DFT results

Cd6SSe4Te (1 0 0) (C2) (12.9 Å thick) was studied in Stillinger-Weber (force field), where its surface formation energy equals 0.76 J/m^2. Within N12, HfZr2MoC4 (11-20) (R3m) (4.8 Å thick) (remark: doubtful: it includes the strain energy of another functional's geometry) is found to have a surface formation energy of 3.33 J/m^2. Within HSE06, Ir8Cu (1 1 0) (I4/mmm) (5.7 Å thick) (remark: doubtful: it includes the strain energy of another functional's geometry) is found to have a surface formation energy of 3.14 J/m^2. PbO (0 0 1) (P212121) (13.0 Å thick) was studied in r²SCAN, where its surface formation energy equals 0.29 J/m^2.